| crystal | case | functional | remark | result |
|---|---|---|---|---|
| S_Ni substitutional defect at the (011) twin boundary in MnP-type NiSi | site of lowest segregation energy, one solute atom per 0.66 nm² | DFT (r2SCAN) | - | shortest S-Ni distance from the solute 2.18 Å; shortest S-Si distance from the solute 2.19 Å; Bader charge of the S solute -1.55 e; Voronoi volume of the S solute 13.4 Å³ |
| S substituting for Al at the coincidence interface of NiAl(110) with bcc Ta(110) | most stable site, one solute atom per 0.70 nm², matched at 2:3 surface cells, rotated by 0°, Ta strained by 0.1% and 0.1% | DFT (r2SCAN) | an idealized interface, with no sites tried inside the Ta | shortest S-Ni distance from the solute 2.08 Å; shortest S-Ta distance from the solute 2.36 Å; shortest S-Al distance from the solute 2.59 Å; Bader charge of the S solute -1.34 e; Voronoi volume of the S solute 13.3 Å³ |
| S_Al at the NiAl(110)/α-quartz SiO2(0001) coincidence interface with O-terminated SiO2 | most favorable segregation site, 1 solute per 1.74 nm², supercell with 15:8 surface cells, rotation angle 30°, in-plane strains in SiO2 of 2.9% and 0.8% | DFT (r2SCAN) | an idealized interface, with no sites tried inside the SiO2; the partner has distorted; a lower, rearranged form isn't counted | shortest S-Ni distance from the solute 2.14 Å; shortest S-Al distance from the solute 2.26 Å; Bader charge of the S solute -1.01 e; Voronoi volume of the S solute 17.6 Å³ |